Calculated properties

amorphous gallium-zinc oxide (1:1 Ga:Zn), O atom (bonded to 2 Ga and 1 Zn; 2.92 Å from the defect) at an O vacancy (charge 0; the missing O was bonded to 2 Ga and 2 Zn; nearest metals Ga at 1.2 Å, Ga at 1.6 Å, Zn at 2.4 Å, Zn at 2.4 Å and Zn at 3.4 Å) | HSE06 on r2SCAN geometries (remark: such values missed their lab check; a learned potential made the glass) | C_Q(¹⁷O) 5.46 MHz